Formula  Symmetry  Method  Mean atomic volume [Å³ per atom]
MgCdGe2P4  I-4, no. 82  r2SCAN  22.2
RuAl2  Fddd, no. 70  r2SCAN  13.7
Ti3Ge2  P4/mbm, no. 127  r2SCAN  16.0
ZnHfO3  R-3c  r2SCAN  11.8